First-principles data

According to r2SCAN, Sr$_{2}$PdO$_{4}$ (space group I4/mmm) has a ρλ figure of merit along the worst transport axis of 678 ×10⁻¹⁶ Ω m².

According to r2SCAN, Zr5AgPb3 (space group P63/mcm) has a ρλ figure of merit along the worst transport axis of 42.6 ×10⁻¹⁶ Ω m².

According to r2SCAN, Sc3Ru (space group Cmcm) has a ρλ figure of merit along the worst transport axis of 32.6 ×10⁻¹⁶ Ω m².

According to r2SCAN, Sc$_{6}$Cu$_{5}$Ge (space group Immm) has a ρλ figure of merit along the worst transport axis of 20.4 ×10⁻¹⁶ Ω m².

According to r2SCAN, YNiZnGa2 (space group I-4m2) has a ρλ figure of merit along the worst transport axis of 10.8 ×10⁻¹⁶ Ω m².

According to r2SCAN, La$_{8}$CoCu$_{2}$ (space group C2/m) has a ρλ figure of merit along the worst transport axis of 33.2 ×10⁻¹⁶ Ω m² and a current spin polarization of 28 %.

According to r2SCAN, YSc2Ag (space group Immm) has a ρλ figure of merit along the worst transport axis of 19.9 ×10⁻¹⁶ Ω m².

According to r2SCAN, SrAg (space group Pnma) has a ρλ figure of merit along the worst transport axis of 30.7 ×10⁻¹⁶ Ω m².

According to r2SCAN, Ca$_{2}$IrGa$_{3}$ (space group P6$_{3}$/mmc) has a ρλ figure of merit along the worst transport axis of 21.7 ×10⁻¹⁶ Ω m².

According to r2SCAN, Li$_{4}$ZnAl$_{3}$ (space group P-4m2) has a ρλ figure of merit along the worst transport axis of 19.3 ×10⁻¹⁶ Ω m².

At the r2SCAN level, Pu2Rh3As (space group R-3m) shows a ρλ figure of merit along the worst transport axis of 21.0 ×10⁻¹⁶ Ω m².

At the r2SCAN level, ScAuAl$_{2}$ (space group Cmcm) shows a ρλ figure of merit along the worst transport axis of 28.0 ×10⁻¹⁶ Ω m².

According to r2SCAN+rVV10, RbBaCrS$_{4}$ (space group P2$_{1}$/m) has a ρλ figure of merit along the worst transport axis of 281 ×10⁻¹⁶ Ω m² and a current spin polarization of 100 %.

At the r2SCAN level, five-layered modulated Ni$_{2}$MnGa martensite (space group C2/m) shows a ρλ figure of merit along the worst transport axis of 13.9 ×10⁻¹⁶ Ω m² and a current spin polarization of 83 %.

At the r2SCAN level, Mg$_{8}$IrGa$_{2}$ (space group C2/m) shows a ρλ figure of merit along the worst transport axis of 19.2 ×10⁻¹⁶ Ω m².

According to r2SCAN+rVV10, Nb$_{3}$WSe$_{2}$S$_{6}$ (space group Imm2) has a ρλ figure of merit along the worst transport axis of 175 ×10⁻¹⁶ Ω m² and a current spin polarization of 26 %.

According to r2SCAN, ZnInGa (space group C2/m) has a ρλ figure of merit along the worst transport axis of 13.8 ×10⁻¹⁶ Ω m².

At the r2SCAN level, Sc$_{3}$Ni$_{2}$Au (space group P4/mmm) shows a ρλ figure of merit along the worst transport axis of 9.38 ×10⁻¹⁶ Ω m².

According to r2SCAN, YbNi$_{3}$Ga$_{2}$ (space group P6/mmm) has a ρλ figure of merit along the worst transport axis of 38.1 ×10⁻¹⁶ Ω m² and a current spin polarization of 30 %.

According to r2SCAN+rVV10, Sb$_{16}$S$_{3}$ (space group R-3m) has a ρλ figure of merit along the worst transport axis of 198 ×10⁻¹⁶ Ω m².

According to r2SCAN, CaFeCoC$_{2}$ (space group I-4m2) has a ρλ figure of merit along the worst transport axis of 19.3 ×10⁻¹⁶ Ω m².

At the r2SCAN level, Y2InGa (space group P4/mmm) shows a ρλ figure of merit along the worst transport axis of 31.3 ×10⁻¹⁶ Ω m².

According to r2SCAN, LaPdAuAl2 (space group P4/nmm) has a ρλ figure of merit along the worst transport axis of 22.1 ×10⁻¹⁶ Ω m².

According to r2SCAN, Zr$_{5}$B$_{2}$Te (space group I4/mcm) has a ρλ figure of merit along the worst transport axis of 21.3 ×10⁻¹⁶ Ω m² and a current spin polarization of -7 %.

According to r2SCAN, TiVB (space group Cmcm) has a ρλ figure of merit along the worst transport axis of 18.5 ×10⁻¹⁶ Ω m².

According to r2SCAN, La$_{2}$ScCu$_{2}$ (space group P4/mbm) has a ρλ figure of merit along the worst transport axis of 19.0 ×10⁻¹⁶ Ω m².

According to r2SCAN, PdCuZn$_{6}$ (space group C2/m) has a ρλ figure of merit along the worst transport axis of 12.3 ×10⁻¹⁶ Ω m².

According to r2SCAN, Pt$_{4}$Au$_{5}$ (space group I4/mmm) has a ρλ figure of merit along the worst transport axis of 10.2 ×10⁻¹⁶ Ω m².

According to r2SCAN, Sr$_{4}$Al$_{5}$Si$_{6}$ (space group Cmc2$_{1}$) has a ρλ figure of merit along the worst transport axis of 74.4 ×10⁻¹⁶ Ω m².

At the r2SCAN level, Ca$_{2}$CoRu$_{3}$Si$_{4}$ (space group P-4m2) shows a ρλ figure of merit along the worst transport axis of 23.0 ×10⁻¹⁶ Ω m².

At the r2SCAN level, Ba$_{2}$Zn$_{2}$Al$_{3}$ (space group C2/m) shows a ρλ figure of merit along the worst transport axis of 53.8 ×10⁻¹⁶ Ω m².

At the r2SCAN level, La$_{6}$AgIn$_{5}$ (space group Cmmm) shows a ρλ figure of merit along the worst transport axis of 38.6 ×10⁻¹⁶ Ω m².